{"compound": "ScAl3O6", "space_group": "R3", "method": "LDA", "electron effective mass [m_0]": 2.43}
{"compound": "sinoite (disilicon dinitride oxide)", "method": "PBEsol", "static ε_r": 6.2, "experiment": "static permittivity = 6.1 (orthorhombic, ceramic, sintered with Li2O additive)"}
{"compound": "MnCoSn2", "space_group": "P6/mmm", "method": "MACE-MPA-0 (machine-learned potential)", "shear modulus (VRH average) [GPa]": 65.84, "Young's modulus (Voigt–Reuss–Hill average) [GPa]": 161.7, "elastic modulus C11 [GPa]": 183.0, "elastic modulus C12 [GPa]": 65.29, "elastic modulus C13 [GPa]": 40.02, "elastic modulus C33 [GPa]": 235.7}
{"compound": "Li2SbNbO6", "space_group": "R-3", "method": "PBE", "bulk modulus B [GPa]": 142}
{"compound": "rhombohedral lanthanum gallate", "system": "-0.75% uniaxial strain parallel to [0001]", "method": "LDA", "electron effective mass [m_0]": 0.48}
{"compound": "SrCaNb2O6", "space_group": "Fm-3m", "method": "PBEsol", "ν_H": 0.323, "v_L (polycrystal) [km s⁻¹]": 7.431, "shear sound speed (polycrystalline) [km s⁻¹]": 3.800, "θ_D from the mean sound velocity [K]": 541.9}
{"compound": "Ge2S3Se", "space_group": "P3m1", "method": "PBE+D3(BJ)", "V/N [Å³ per atom]": 20.0}
{"compound": "NbSSe", "space_group": "P-3m1", "system": "P-3m1-ordered, unlike-pair fraction 10%", "method": "PBE+D3(BJ)", "total energy with respect to the P-6m2 configuration with 30% unlike-atom pairs [meV/atom]": -6.873}
{"compound": "ScCdInO4", "space_group": "R3m", "system": "(11-20)-plane biaxial strain: -3%", "method": "PBEsol", "(11-20) out-of-plane strain [%]": 4.048}
{"compound": "Ba2ZrTiO6", "space_group": "Fm-3m", "method": "SCAN", "remark": "doubtful: it includes the strain energy of another functional's geometry", "enthalpy of formation [eV atom⁻¹]": -3.60}
{"compound": "SrGa2As2", "space_group": "P21/c", "method": "PET-OMat-S (machine-learned potential)", "V/N [Å³ per atom]": 25.1}
{"compound": "LiRhAl2", "space_group": "Fm-3m", "method": "PET-OMat-S (machine-learned potential)", "shear modulus (VRH average) [GPa]": 51.00, "Young's modulus (Voigt–Reuss–Hill average) [GPa]": 133.8, "elastic modulus C11 [GPa]": 143.9, "elastic modulus C12 [GPa]": 105.5, "elastic modulus C44 [GPa]": 95.71, "ν_H": 0.311}